the intermetallic ScIrSn(10-10) surface (P-62m, hexagonal) (6.5 Å thick) was studied in HSE06 (remark: doubtful: it includes the strain energy of another functional's geometry), where its surface energy equals 1.70 J/m2.
The (10-10) surface plane of rubidium potassium iodide RbK₂I₃ (P-3m1, trigonal) (13.1 Å thick) was studied in GGA-PBEsol, where its surface energy equals 0.28 J/m2.
the intermetallic Ca₂MgCu₄(101) surface (I4/mcm, tetragonal) (15.0 Å thick) was studied in HSE06 (remark: doubtful: it includes the strain energy of another functional's geometry), where its surface energy equals 0.78 J/m2.
Within MACE-MPA-0 (machine-learned potential), the TeO₂(010) surface (Fdd2, orthorhombic) (7.9 Å thick) is found to have a surface energy of 0.47 J/m2.
Within optB86b-vdW, the (111) surface of α′-Ag3In (Pm-3m) (4.8 Å film) (remark: doubtful: it includes the strain energy of another functional's geometry) is found to have a surface energy of 0.81 J/m2.
Within GGA-PBEsol, the (110) surface of NbP2 (C2/m) (9.0 Å film) is found to have a surface energy of 1.77 J/m2.
The (11-20) surface of InAlO3 (R3c) (7.7 Å film) was studied in GGA-PBEsol, where its surface energy equals 1.39 J/m2.
Within HSE06, the (101) surface plane of lanthanum titanium nitride La₃Ti₂N₆ (I4/mmm, tetragonal) (11.6 Å thick) (remark: doubtful: it includes the strain energy of another functional's geometry) is found to have a surface energy of 1.22 J/m2.
Within r²SCAN, the Nb₆CP₂(110) surface (C2/m, monoclinic) (12.7 Å thick) is found to have a surface energy of 2.72 J/m2.
Within PET-OMat-S (machine-learned potential), the (100) surface plane of titanium antimonide Ti₅Sb (Cmmm, orthorhombic) (12.0 Å thick) is found to have a surface energy of 1.41 J/m2.
Within N12, the AlInSbAs(11-20) surface (P3m1, trigonal) (17.3 Å thick) (remark: doubtful: it includes the strain energy of another functional's geometry) is found to have a surface energy of 0.43 J/m2.
the intermetallic Fe₂CoNi₄(11-20) surface (R3m, rhombohedral) (6.2 Å thick) was studied in PET-OMat-S (machine-learned potential), where its surface energy equals 2.38 J/m2.
Within GGA-PBEsol, the (100) surface of La3FeC3 (Cmcm) (8.6 Å film) is found to have a surface energy of 1.44 J/m2.
The (101) surface plane of niobium zinc silicide Nb₄ZnSi (P4/mcc, tetragonal) (7.8 Å thick) was studied in PET-OMAD-S (machine-learned potential), where its surface energy equals 2.36 J/m2.
The (11-20) surface plane of gold tin antimonide Au₂SnSb (R-3m, rhombohedral) (14.2 Å thick) was studied in SOGGA (remark: doubtful: it includes the strain energy of another functional's geometry), where its surface energy equals 0.81 J/m2.
The (010) surface plane of hafnium nickel silicide Hf₃Ni₂Si₄ (C2/m, monoclinic) (7.8 Å thick) was studied in SevenNet-l3i5 (machine-learned potential), where its surface energy equals 1.65 J/m2.
The (110) surface plane of titanium nitride Ti₆N₅ (C2/m, monoclinic) (8.5 Å thick) was studied in GGA-PBEsol, where its surface energy equals 2.75 J/m2.
Within r2SCAN+SOC, the (110) surface of BaCa2Mg (P4/mmm) (8.3 Å film) is found to have a surface energy of 0.43 J/m2.
The (110) surface of In2Te (C2/m) (12.4 Å film) was studied in rMS-RPBEl (remark: doubtful: it includes the strain energy of another functional's geometry), where its surface energy equals 0.19 J/m2.
Within GGA-PBEsol, the (100) surface plane of iron silicide Fe₁₀Si (C2/m, monoclinic) (14.9 Å thick) is found to have a surface energy of 3.22 J/m2.
Within r2SCAN+SOC, the (11-20) surface plane of cesium lutetium telluride CsLuTe₂ (R-3m, rhombohedral) (4.4 Å thick) (remark: doubtful: it includes the strain energy of another functional's geometry) is found to have a surface energy of 0.25 J/m2.
The (11-20) surface of KAcSeTe (R3m) (9.3 Å film) was studied in GGA-PBEsol, where its surface energy equals 0.56 J/m2.
the intermetallic Ag₂Cu₃In(010) surface (Cm, monoclinic) (4.6 Å thick) was studied in optB88-vdW (remark: doubtful: it includes the strain energy of another functional's geometry), where its surface energy equals 1.25 J/m2.
The (100) surface of ZrNi2Si2 (I4/mmm) (7.5 Å film) was studied in vdW-DF-cx (remark: doubtful: it includes the strain energy of another functional's geometry), where its surface energy equals 2.74 J/m2.
the Zn₅Se₃Te₂(11-20) surface (R3m, rhombohedral) (4.1 Å thick) was studied in r2SCAN+SOC (remark: doubtful: it includes the strain energy of another functional's geometry), where its surface energy equals 0.27 J/m2.
the intermetallic TaNb₇(100) surface (I4/mmm, tetragonal) (4.6 Å thick) was studied in r²SCAN, where its surface energy equals 2.29 J/m2.
the intermetallic NbAu₂Ag(11-20) surface (R3m, rhombohedral) (5.8 Å thick) was studied in r²SCAN, where its surface energy equals 1.29 J/m2.
the Cu₂BSe₃(100) surface (Cmc2₁, orthorhombic) (11.0 Å thick) was studied in BEEF-vdW (remark: doubtful: it includes the strain energy of another functional's geometry), where its surface energy equals 0.30 J/m2.
Within r2SCAN+D3(BJ), the HgCu₂SiS₃Se(010) surface (Cm, monoclinic) (15.5 Å thick) is found to have a surface energy of 0.69 J/m2.
the Sc₆Ge₂PTe₃(010) surface (C2/m, monoclinic) (17.7 Å thick) was studied in BEEF-vdW (remark: doubtful: it includes the strain energy of another functional's geometry), where its surface energy equals 1.14 J/m2.
Within GGA-PBEsol, the intermetallic Pt₂Ni₃Al₅(101) surface (P4/mmm, tetragonal) (5.8 Å thick) is found to have a surface energy of 2.17 J/m2.
Within r²SCAN, the (001) surface of ScCr2Te4 (C2/m) (12.2 Å film) is found to have a surface energy of 0.80 J/m2.